Computed values

HSE06@PBE predicts that trigonal ordered ZnSe₀.₅Te₀.₅ in No. 156 ((101̄0) plane strained biaxially by +2%) has a computed VBM–CBM gap of 1.0 eV. Experimentally, unstrained ZnSe0.5Te0.5 (alloy, F-43m) has a band gap of 2.12 eV.